Computed values

At the r2SCAN+rVV10 level, PdTe₄ [Pmna, no. 53] shows a DOS(E_F) (with SOC) of 0.38 per eV per atom.

According to r2SCAN+rVV10, rock-salt PbSe [Fm-3m] has a DOS(E_F) (with SOC) of 0.00 per eV per atom.

According to r²SCAN, Sc5Hf3N8 [R-3m] has a DOS(E_F) (with SOC) of 0.20 per eV per atom and a cohesive energy per atom with spin-orbit coupling (SOC) of 6.93 eV/atom.

According to r²SCAN, Hf2ZrN2 [R-3m] has a DOS(E_F) (with SOC) of 0.27 per eV per atom and a cohesive energy per atom with spin-orbit coupling (SOC) of 7.06 eV/atom.

At the r²SCAN level, YPt₂B₂C [I4/mmm, no. 139] shows a DOS(E_F) (with SOC) of 0.37 per eV per atom and a cohesive energy per atom with spin-orbit coupling (SOC) of 6.42 eV/atom.

According to r2SCAN+rVV10, Y₃IrI₃ [P2₁/m, no. 11] has a DOS(E_F) (with SOC) of 0.39 per eV per atom.

According to r²SCAN, PuMg₃Rh₄ [P4/mmm, no. 123] has a DOS(E_F) (with SOC) of 0.45 per eV per atom.

At the r2SCAN+rVV10 level, TaS3 [P21/m] shows a DOS(E_F) (with SOC) of 0.23 per eV per atom and a cohesive energy per atom with spin-orbit coupling (SOC) of 5.18 eV/atom.

According to r²SCAN, Y2Hf2N3 [C2/m] has a DOS(E_F) (with SOC) of 0.29 per eV per atom and a cohesive energy per atom with spin-orbit coupling (SOC) of 6.61 eV/atom.

According to r²SCAN, HfFe₂Si₂ [Pbcm, no. 57] has a DOS(E_F) (with SOC) of 0.48 per eV per atom and a cohesive energy per atom with spin-orbit coupling (SOC) of 5.44 eV/atom.

According to r²SCAN, W₃O₇(PO₄) [P2₁2₁2₁, no. 19] has a DOS(E_F) (with SOC) of 0.12 per eV per atom and a cohesive energy per atom with spin-orbit coupling (SOC) of 6.16 eV/atom.

At the r²SCAN level, Pd₆Pt₃Sn [P2₁/m, no. 11] shows a DOS(E_F) (with SOC) of 1.09 per eV per atom.

According to r2SCAN+rVV10, PdPtTe₄ [P2/m, no. 10] has a DOS(E_F) (with SOC) of 0.47 per eV per atom.

At the r²SCAN level, NiTe₂ [Pa3̄, no. 205] shows a DOS(E_F) (with SOC) of 0.17 per eV per atom.

According to r²SCAN, PmTh₂Pd [Cmcm, no. 63] has a DOS(E_F) (with SOC) of 0.99 per eV per atom.

At the r²SCAN level, TiNiSb [F-43m] shows a DOS(E_F) (with SOC) of 0.74 per eV per atom.